DFT results

formula, theory, result
Ge_S in free-standing monolayer 2H-MoS2, HSE06, ground-state charge for electron chemical potential at midgap 0.00 e; upper end of the range of stable charges 1 e; most negative thermodynamically stable charge -1 e
Fe_W–V_S complex in free-standing monolayer 2H-WS2, HSE06, ground-state charge for electron chemical potential at midgap 0.00 e; upper end of the range of stable charges 1 e; most negative thermodynamically stable charge -1 e
Se adatom on freestanding monolayer 2H-WSe2 under 4% biaxial tensile strain, r2SCAN+rVV10, ground-state charge for electron chemical potential at midgap 0.00 e